First-principles data

Co2Ni3Ru3 (Immm, orthorhombic) | r2SCAN | mean Ru–neighbor distance (12 nearest neighbors) 2.562 angstrom
FeRuRh10 (C2/m) | r2SCAN (remark: not the ground state) | mean Ru–neighbor distance (12 nearest neighbors) 2.669 angstrom | mean Fe–neighbor distance (12 nearest neighbors) 2.670 angstrom